Computed values

YPdAsO (space group P4/nmm) by DFT-r2SCAN → Im ε_inter at ħω = 0.5 eV 12, Im ε_inter at ħω = 0.75 eV 15, Im ε_inter at ħω = 1 eV 8.4, Im ε_inter at ħω = 1.25 eV 2.9, Im ε_inter at ħω = 1.5 eV 1.2, Im ε_inter at ħω = 2 eV 0.97
Rb3RuO3 (space group Cmcm) by DFT-r2SCAN → me* along c 12 m0, electron effective mass along a 20 m0